SrMgZn2H4F4 (space group Cmmm) by HSE06 (remark: doubtful: the cell and its end members may not have kept one structure) → E_mix (ref. SrMgZn2F8 and SrMgZn2H8, both Cmmm) -9.360 meV per atom
SrMgZn2H7F (space group No. 38) by PBEsol (remark: doubtful: the cell and its end members may not have kept one structure) → E_mix (ref. SrMgZn2F8 and SrMgZn2H8, both Cmmm) -10.22 meV per atom